First-principles data

Within r2SCAN+rVV10, the reaction Ta-N + H2 → Ta-H + H-N of one molecule with one Ta-N bond in Ta3N5 (amorphous) (at one 2.2 Å bond picked for a low transition state, with the attacked Ta bonded to 6 N, and the leaving N to 4 Ta at angles of 96°, 98° and 160° to the bond, before the molecule comes) (remark: a learned potential made the glass) is found to have a Bader effective charge of the Ta being attacked of 2.58 e and a net atomic charge of the leaving N from Bader analysis of -1.54 e.